Simulation summary

- SiClN(C(CH3)(NCH3))(CH3) adsorbed on Ru/Si-terminated CsCl-type RuSi(110): rev-vdW-DF2 Si–Cl bond distance in the adsorbate 2.13 Å
- SiClOC(CH3)(CHC(CH3)(O))* on Si-terminated IrSi(011) (b < a < c setting): rev-vdW-DF2 Si–Cl bond distance in the adsorbate 2.10 Å